When Mn2B2Ge in Cmmm is calculated with r2SCAN-L, the mean density of states in a window of roughly ±0.2 eV centred on EF is 0.540 states/eV per atom, the degree of spin polarisation around EF is 36.38 % and the highest spin moment of any atom is 0.876 μB.
We ran DFT (LDA) on GaZnTiZr in I-4m2 (-3.6% biaxial strain parallel to (001), zero out-of-plane strain) and found that its mean density of states in a window of roughly ±0.2 eV centred on EF is 0.680 states/eV per atom, its Fermi-surface average of vF is 3.934 10⁵ m/s, its strain energy per atom is 39.68 meV atom⁻¹ and its mean biaxial stress (tension positive) is -12.15 GPa.
When B5PN2Sb2 in Imm2 is calculated with mBEEF, the mean density of states in a window of roughly ±0.2 eV centred on EF is 0.061 states/eV per atom.
We ran DFT-r2SCAN on NiCo2Zr3Si3 in P3m1 and found that its mean density of states in a window of roughly ±0.2 eV centred on EF is 0.268 states/eV per atom.
When AuAgMg2O4 in Cmmm is calculated with DFT-r2SCAN, the mean density of states in a window of roughly ±0.2 eV centred on EF is 0.386 states/eV per atom.
When InPd3Ag3Sb in Imm2 (biaxially strained by -1.2% in the (010) plane) is calculated with DFT-HSE06, the mean density of states in a window of roughly ±0.2 eV centred on EF is 0.290 states/eV per atom, the strain energy per atom is 2.774 meV atom⁻¹ and the mean biaxial stress (tension positive) is -2.216 GPa.
When AuGa2InP4 in P-42m is calculated with DFT-HSE06, the mean density of states in a window of roughly ±0.2 eV centred on EF is 0.311 states/eV per atom.
We ran DFT-r2SCAN on Ni3S in C2/m (at 15 GPa) and found that its mean density of states in a window of roughly ±0.2 eV centred on EF is 0.834 states/eV per atom.
When UPt5Al2 in I4/mmm is calculated with PBEsol+SOC, the mean density of states in a window of roughly ±0.2 eV centred on EF is 1.045 states/eV per atom, the highest spin moment of any atom is 1.485 μB and the max. abs. orbital moment on a single atom is 2.071 μB.
We ran r2SCAN+SOC on SnAuCu in I4/mmm and found that its mean density of states in a window of roughly ±0.2 eV centred on EF is 0.289 states/eV per atom.
When L12 GaPt3 is calculated with DFT-r2SCAN, the mean density of states in a window of roughly ±0.2 eV centred on EF is 0.637 states/eV per atom and the Fermi-surface average of vF is 3.639 10⁵ m/s.
When SnTaBa2O6 in P4/mmm is calculated with MS-PBEl, the mean density of states in a window of roughly ±0.2 eV centred on EF is 0.090 states/eV per atom.